Computed values

r²SCAN gives an O atom (bonded to 1 In and 3 Zn; 3.45 Å from the defect) at an O vacancy holding one H (charge -1; as H on metal; the missing O was bonded to 2 In and 1 Ga; nearest metals Ga at 1.6 Å, In at 1.7 Å, In at 2.4 Å, Zn at 3.3 Å and Zn at 3.7 Å) in amorphous In-Ga-Zn oxide (In:Ga:Zn = 5:1:6) (remark: such values missed their lab check; a learned potential made the glass; it may ionize in a larger cell; metals trap two of the electrons, and in HSE06 such forms are almost never as stable as charge +1) a nuclear quadrupole coupling constant C_Q of ¹⁷O of -3.21 MHz and an asymmetry parameter η of the electric field gradient tensor of 0.77. DD-RSH-CAM predicts that a Hf substitutional on Al in ordered In$_{0.5}$Al$_{0.5}$P (P$\bar{4}$m2) (remark: a lower state may be missing; a charge may not be stable; a further charge may be stable; this method missed its lab check) has a lowest stable charge state q of -1 e.